formula  symmetry  system  experiment  theory  result
FeB  Pnma  (001) facet, t_film = 7.9 Å  FeB (Pnma): work function = 3.6 eV  PBEsol  workfunction 4.85 eV
ZnMgSSe  P3m1  -  -  PET-OMat-S (machine-learned potential)  E_form -1.06 eV/atom